Simulation summary

We ran DFT (LDA) on Cu substituting for Hg (next to 1 Cl and 1 P) in Hg2PCl2 (C2/m) (1 in 12) and found that its total magnetization of the cell is 1 μB and its largest single-site spin moment (m$_{max}$) is 0.408 μB.
When Ti$_4$Pt$_3$ (#148) is calculated with DFT-PBEsol, the DOS within ~0.4 eV of E$_F$ is 1.040 states/eV per atom.
When Li2MnF5 (C2/c) is calculated with DFT-PBEsol, the largest single-site spin moment (m$_{max}$) is 3.312 μB.
We ran vdW-DF2 on a (110) slab of Ir$_4$Ni$_5$ (#139) (thickness t = 16.5 Å) and found that its DOS within ~0.2 eV of E$_F$ is 1.620 states/eV per atom.